Calculated properties

| Formula | Symmetry | Theory | Remark | Maximum zone-center phonon frequency (no LO-TO splitting) [1/cm] |
|---|---|---|---|---|
| HgS5Zn4 | #160 | Stillinger-Weber (force field) | without LO-TO splitting | 463 |
| GaIn5SSe5 | #8 | PET-OMat-S+D3(BJ) (machine-learned potential) | without LO-TO splitting | 284 |
| CoMnNiPd | #25 | SevenNet-0 (machine-learned potential) | without LO-TO splitting | 225 |
| As4Ga5Sb | #8 | PBE | without LO-TO splitting | 253 |
| Al2Ga2N3P | #156 | PBE | without LO-TO splitting | 690 |
| MoSiO4 | Cmmm | PBEsol | without LO-TO splitting | 878 |
| BaBrPYb | #160 | PET-OMat-S (machine-learned potential) | doubtful: it relaxed to a cell whose proportions differ from the given one's by over 8%; without LO-TO splitting | 276 |
| C2MoSi | #186 | r²SCAN | without LO-TO splitting | 778 |
| CdSSe2Zn2 | #8 | PBE | without LO-TO splitting | 284 |
| Sb4SeTe5 | #12 | PBEsol | without LO-TO splitting | 172 |
| K4PdPt | #166 | PBEsol | without LO-TO splitting | 120 |
| Ni2GeSi | Pmn21 | MACE-MPA-0 (machine-learned potential) | without LO-TO splitting | 355 |